Simulation summary

We ran r2SCAN on MgMnO2 (I41/amd) and found that its magnetic moment per atom is 0.00 μB per atom.
When Cl6K3Mo (Fm-3m) is calculated with AM05, the magnetic moment per atom is 0.30 μB per atom.
When AlEuP2Zn (Cm) is calculated with PBE, the magnetic moment per atom is 1.39 μB per atom.
We ran r2SCAN on Co2Te3 (R-3) and found that its magnetic moment per atom is 0.24 μB per atom.
When Co2NbNi (P4/mmm) (cell parameters taken from NbRhCo2) is calculated with PBEsol, the magnetic moment per atom is 0.19 μB per atom.
When ordered Fe2Sb0.5P0.5 (P4mm) (cell parameters taken from Fe4AsP) is calculated with revPBE, the magnetic moment per atom is 0.00 μB per atom.
We ran WC on a sheet of NiO (+1.2% uniaxial strain in its plane, at right angles to a shortest lattice vector) and found that its magnetic moment per atom is 0.54 μB per atom.
When AlEu2Ir4Si4 (Cmcm) is calculated with PBE+U, the magnetic moment per atom is 0.00 μB per atom.